Computed values

crystal & method & remark & electronic energy of reaction [eV] & ΔG$_{rxn}$ (200 °C, each gas at 1 bar) [eV] & ΔG$_{rxn}$ (300 °C, each gas at 1 bar) [eV] & ΔG$_{rxn}$ (400 °C, each gas at 1 bar) [eV] \\
\hline
reaction Ru(MeCp)2(g) + 12 (CH3)2NNH2(g) → Ru(s) + 12 CH3NCH2(g) + 12 HCN(g) + 19 H2(g) & rev-vdW-DF2 & this method missed its lab check, putting depositions too far uphill & 22.23 & -4.38 & -8.76 & -13.19 \\
reaction Mo(N(CH3)2)4(g) + 8/3 SiH4(g) → Mo(s) + 8/3 SiH3N(CH3)2(g) + 2/3 N2(g) + 8/3 CH4(g) & rev-vdW-DF2 & this method missed its lab check, putting depositions too far uphill & -3.76 & -5.43 & -5.79 & -6.15 \\